Computed values

formula & theory & remark & surface reaction energy ΔE, each adsorbate in its own cell [eV] \\
\hline
elementary step RuH(PF$_3$)* + * → RuH* + PF$_3$* on Ru(0001) & optB88-vdW//rev-vdW-DF2 & this method puts whole depositions too far uphill; a bond is so stretched that an adsorbate may be little more than its pieces; a ligand is bound by another atom than usual & 0.02 \\